At the r2SCAN level, Y3Ni4Al2 (C2/m) shows a NN Ni–Al separation of 2.39 angstrom and a NN Y–Ni separation of 2.75 angstrom.

At the r2SCAN level, MgIr2Al (Fm-3m, #225) shows a NN Ir–Al separation of 2.62 angstrom and a NN Mg–Ir separation of 2.62 angstrom.

At the r2SCAN level, LaMgB12 (P4/mmm, #123) shows a plasma frequency ωp of 3.56 eV, a square root of the mean-square Fermi velocity of 7.72 ×10⁵ m/s, a ρ0 × λ of 30.6 ×10⁻¹⁶ Ω m², a min. plasma freq. of 3.20 eV, a highest plasma frequency ωp in any direction of 3.72 eV and an electrical resistivity times electron mean free path (ρ·λ) for transport along the best axis of 27.6 ×10⁻¹⁶ Ω m².

According to r2SCAN+rVV10, Ba2La3Te6 (C2/m, #12) has a shear modulus of 18.7 GPa, a Young's modulus (Y) of 47.4 GPa, a Poisson's ratio (μ) of 0.27, a theoretical density of 5.41 g/cm^3, an incompressibility K of 34.2 GPa and a Ranganathan–Ostoja-Starzewski anisotropy index of 1.7.

According to r2SCAN+rVV10, BaPbGeS4 (P21/m, #11) has an electron density-of-states effective mass of 0.77 m0, a CB effective density of states at room temperature of 1.7e+19 cm⁻³, an energy distance from the lowest conduction band to the next of 0.24 eV, a mh of 1.7 m0, a valence band DOS mass of 3.5 m0 and a NV (300 K) of 1.6e+20 cm⁻³.

At the r2SCAN+U shifted to the HSE06 gap level, AgVF5 (C2/c, #15) shows a refractive index in the long-wavelength limit of 1.71, a high-frequency dielectric constant of 2.92, a n(589 nm) of 1.78, a zero-frequency electronic birefringence Δn(0) of 0.271, a birefringence at 589 nm of 0.349 and a direct absorption edge (α = 1 μm⁻¹) of 2.84 eV.

At the HSE06 level, HgGaCl4 (P-1, #2) shows a calculated minimum direct band gap of 4.02 eV, a calculated fundamental gap including spin–orbit effects of 3.87 eV and a calculated SOC-corrected minimum direct gap of 4.02 eV.

At the r2SCAN level, TiPd4Au2 (C2/m, #12) shows a calculated band gap Eg of 0.00 eV.